| Crystal | Symmetry | System | Theory | Formation energy from the elements [eV/atom] | expt. |
|---|---|---|---|---|---|
| Ag2GeTeS2 | Imm2 | - | r²SCAN | -0.23 | - |
| Ag₃Sb₄Te₈ | C2/m, #12 | - | r2SCAN+rVV10 | -0.07 | - |
| tetradymite-type Bi₂TeSe₂ | - | - | vdW-DF-cx | -0.30 | formation enthalpy = -128 kJ/mol |
| Al4V2O9 | P-3c1 | - | r2SCANh | -3.14 | - |
| antimony trisulfide | R-3m, #166 | - | r2SCAN+D4 | -0.24 | Sb2S3 (violet): formation enthalpy = -33.9 kcal/mol, or -0.294 eV/atom |
| Zr₂NbC₃ | Pnma, #62 | - | r²SCAN | -0.89 | - |
| Ag₁₈Bi₅TaSe₁₈ | P1, #1 | - | r2SCAN+rVV10 | -0.19 | - |
| Pb₈Ti₇NbO₂₄ | Pm-3m, #221 | - | HSE | -2.29 | - |
| MgSbS₂Cl | C2/m, #12 | - | r2SCAN+rVV10 | -1.18 | - |
| Na₂Ni₃O₅ | P-1, #2 | - | r2SCAN+U | -1.32 | - |
| strontium zirconate | Pnma, #62 | - | r2SCAN0 | -3.64 | formation enthalpy = -1767.3 kJ/mol (298 K) |
| Sc₅Hf₃N₈ | R-3m, #166 | - | GGA-PBEsol | -2.08 | - |
| In₈Mo₁₂O₄₇(CO) | P1, #1 | non-spin-polarized | r²SCAN | -1.95 | - |
| ScOsGe | P-62m, #189 | - | r²SCAN | -0.69 | - |
| PaVB₄ | Cmmm, #65 | - | r²SCAN | -0.79 | - |
| SrHg₁₆Cd₁₅O₃₂ | C2/m, #12 | - | r2SCANh | -0.89 | - |